Calculated properties

Task: estimate the MACE-MPA-0 (machine-learned potential) result for Sc2InGaO6 in R3 (R3 order with 67% unlike pairs).
Answer: ΔEf -2.7 eV atom⁻¹

Q: What does MACE-MPA-0 (machine-learned potential) give for monoclinic MgSnS3 in No. 15?
A: The ΔEf is -0.7 eV atom⁻¹.

Q: What does rMS-RPBEl give for hexagonal NdPt2Zn3 in No. 191 (remark: doubtful: it includes the strain energy of another functional's geometry)?
A: The ΔEf is -0.7 eV atom⁻¹.

Q: What does DFT-LDA give for trigonal Na2BeSnP2 in No. 156?
A: The ΔEf is -0.4 eV atom⁻¹.

Task: estimate the SevenNet-0 (machine-learned potential) result for tetragonal NdSBr in No. 129.
Answer: ΔEf -1.9 eV atom⁻¹

Q: What does GGA-PBEsol give for tetragonal ZnFe2O4 in No. 141?
A: The ΔEf is -1.3 eV atom⁻¹.
When ZnFe2O4 (franklinite, Fd-3m) is measured, the formation enthalpy is -1171.9 kJ/mol (298 K).

Task: estimate the MACE-MPA-0 (machine-learned potential) result for TiSSe4O12 in P-1.
Answer: ΔEf -1.2 eV atom⁻¹

Task: estimate the PET-OMat-S (machine-learned potential) result for tetragonal HgTiPt6 in No. 123.
Answer: ΔEf -0.5 eV atom⁻¹

Task: estimate the PET-OMat-S (machine-learned potential) result for Ti2Te in C2/m.
Answer: ΔEf -0.5 eV atom⁻¹

Q: What does r2SCAN+D3(BJ) give for RuN3O3Cl in P63mc?
A: The ΔEf is -0.2 eV atom⁻¹.

Task: estimate the GGA-PBEsol result for Ir2CuAl4 in R-3m.
Answer: ΔEf -0.7 eV atom⁻¹

Task: estimate the rev-vdW-DF2 result for orthorhombic PbCdTe2 in No. 38.
Answer: ΔEf -0.2 eV atom⁻¹

Task: estimate the GGA-PBEsol result for Mo7Ru in Im-3m.
Answer: ΔEf 0.1 eV atom⁻¹

Q: What does PBEsol+D3(BJ) give for C6H22Br4N2Sn in P-1 (remark: doubtful: it includes the strain energy of another functional's geometry)?
A: The ΔEf is -0.4 eV atom⁻¹.

Task: estimate the AM05 result for YRu3AlBi in P-6m2 (remark: doubtful: it includes the strain energy of another functional's geometry).
Answer: ΔEf 0.0 eV atom⁻¹

Task: estimate the GGA-PBEsol result for trigonal ordered Ge0.5Sn0.5C in No. 156.
Answer: ΔEf 0.8 eV atom⁻¹

Q: What does GGA-PBEsol give for chalcopyrite AgAlSe2?
A: The ΔEf is -0.6 eV atom⁻¹.

Q: What does r²SCAN give for hexagonal Ag12Al5In in No. 189?
A: The ΔEf is 0.0 eV atom⁻¹.

Q: What does mBEEF give for Fe2Ni9Sn in P4/mmm (remark: doubtful: it includes the strain energy of another functional's geometry)?
A: The ΔEf is -0.2 eV atom⁻¹.

Q: What does GGA-PBEsol give for rhombohedral CaZnSeTe in No. 160?
A: The ΔEf is -0.8 eV atom⁻¹.

Task: estimate the GGA-PBEsol result for orthorhombic PbHg4SeTe4 in No. 44.
Answer: ΔEf -0.1 eV atom⁻¹

Task: estimate the BLYP result for tetragonal ZrNiGe in No. 129.
Answer: ΔEf -0.6 eV atom⁻¹

Q: What does DFT-LDA give for CaV2O6 in P4/mmm (remark: doubtful: it includes the strain energy of another functional's geometry)?
A: The ΔEf is -2.9 eV atom⁻¹.
In experiments on CaV2O6 (C2/m), the formation enthalpy is -2329.3 kJ/mol (single crystal, 298 K).

Q: What does PET-OMAD-S (machine-learned potential) give for rhombohedral BaZrN2 in No. 166?
A: The ΔEf is -1.3 eV atom⁻¹.